Calculated properties

r2SCAN run on double perovskite OsSm2LiO6(011) surface, half a layer of Li termination above O (remark: 4f levels left out) finished: position of filled surface states above the valence band edge = 0.12 eV, average surface stress (f_xx + f_yy)/2 (positive in tension) = -0.2 N/m
r2SCAN run on CdMg3O4(110) surface [Pmn21], CdO termination above MgO finished: position of filled surface states above the valence band edge = 0.35 eV, average surface stress (f_xx + f_yy)/2 (positive in tension) = -0.5 N/m
r2SCAN run on strontium germanate(001) surface [P-1], 2 Sr termination above half a layer of O and O finished: position of filled surface states above the valence band edge = 0.20 eV, average surface stress (f_xx + f_yy)/2 (positive in tension) = -0.2 N/m
r2SCAN run on ZnBe3Te4 [P-43m], (210) surface, ending in half a plane of Be over Te finished: position of filled surface states above the valence band edge = 0.35 eV, unoccupied surface-state depth (E_c − E_ss) = 0.12 eV, average surface stress (f_xx + f_yy)/2 (positive in tension) = 0.2 N/m
r2SCAN run on BaBi2Nb2O9 [I4/mmm], (102) surface, ending in NbO3 over Bi finished: position of filled surface states above the valence band edge = 0.44 eV, unoccupied surface-state depth (E_c − E_ss) = 1.16 eV, average surface stress (f_xx + f_yy)/2 (positive in tension) = 0.2 N/m
r2SCAN run on Sr2PbO4 [Pbam], (101) surface, ending in O over O finished: position of filled surface states above the valence band edge = 0.17 eV, average surface stress (f_xx + f_yy)/2 (positive in tension) = 0.1 N/m
r²SCAN+rVV10 run on C16H20Cl2FeMnN6O2(10-1) surface [P-1], 3 H termination above H finished: position of filled surface states above the valence band edge = 0.10 eV, average surface stress (f_xx + f_yy)/2 (positive in tension) = 0.0 N/m
r2SCAN run on Cr2CoSe4(110) surface [C2/m], Se termination above Cr finished: position of filled surface states above the valence band edge = 0.10 eV, average surface stress (f_xx + f_yy)/2 (positive in tension) = 0.6 N/m
r2SCAN run on MgGe(PO4)2 [C2/m], (11-2) surface, ending in 2 O over PO2 finished: position of filled surface states above the valence band edge = 0.81 eV, unoccupied surface-state depth (E_c − E_ss) = 0.15 eV, average surface stress (f_xx + f_yy)/2 (positive in tension) = -0.6 N/m
r²SCAN+rVV10 run on Ba2SeS [R-3m], (10-14) surface, ending in Ba2SeS over Ba2SeS finished: position of filled surface states above the valence band edge = 0.16 eV, average surface stress (f_xx + f_yy)/2 (positive in tension) = 0.7 N/m
r2SCAN run on cubic thorium dioxide(111) surface, O termination above Th finished: position of filled surface states above the valence band edge = 0.13 eV, average surface stress (f_xx + f_yy)/2 (positive in tension) = 3.4 N/m
r2SCAN run on ditellurium pentoxide(102) surface [P21], TeO termination above 3 O finished: position of filled surface states above the valence band edge = 0.72 eV, average surface stress (f_xx + f_yy)/2 (positive in tension) = 0.5 N/m